DFT results

r2SCAN with independent particles and HSE06's gap run on YZr3Ni5Sb5 [P1] finished: spread of the absorption onset energy E_onset between polarisations = 0.16 eV, independent-particle electronic dielectric constant = 16.56, theoretical maximum solar cell efficiency for a film 30 nm thick = 8.2 %, linear absorption coefficient at a wavelength of 589 nm = 36.53 per μm
a thermal average over PBEsol's bands (fitted to HSE06's) run on B₂AsP [I4̄2d], carriers: electrons finished: conduction-band conductivity mass m*_σ based on HSE06 band energies = 0.306 m0
r2SCAN+rVV10 run on K4In3AlP4 [Pm] finished: formation enthalpy = -0.5 eV/atom
r2SCANh run on Mg2Ga2(CN2)5 [P-1] finished: calculated band-gap energy = 3.1 eV
r2SCAN+rVV10 run on Ag₂HgSiTe₂Se₂ [C2], (100) surface plane finished: γ_surf = 0.3 J/m2
r2SCAN+rVV10 run on Y₂HfS₅ [Pnma] finished: crystal density = 5.36 g/cm3, formation energy ΔE_cp relative to the most competing phases = -13 meV/atom, cohesion energy = 6.05 eV/atom
r²SCAN run on NaPd₃Hg₄Tl [P6/mmm] finished: average volume per atom = 22 Å^3/atom
an independent-particle absorption spectrum (r2SCAN, shifted to HSE06's gap) run on GaN₃ [P4̄3m] finished: calculated energy of the absorption threshold above the fundamental gap = 0.01 eV, refractive-index anisotropy at 589 nm = 0.000, refractive index at 589 nm = 1.32
r²SCAN run on LiCu₂S₂ [I4̄2d], (110) surface plane finished: γ_surf = 0.5 J/m2
r²SCAN run on tetragonal ReO₂ finished: crystal density = 11.14 g/cm3, formation energy ΔE_cp relative to the most competing phases = 141 meV/atom, cohesion energy = 5.84 eV/atom, DOS(E_F) = 0.33 per eV per atom [experiment: ReO2 (phase not stated): density 11.4 g/cm³ (298 K)]
r2SCAN+rVV10 run on half-Heusler LuPtBi [F4̄3m] finished: shear modulus G = 48 GPa, Young's modulus = 126 GPa
r²SCAN run on TlCdZn2O4 [I-42m] finished: calculated band-gap energy = 0.0 eV